DFT results

When the gas-phase dissociation ZrH4 → ZrH3 + H is calculated with CCSD(T)//ωB97X-D3(BJ) (remark: not checked against measurements), the BDE(0 K) is 3.08 eV.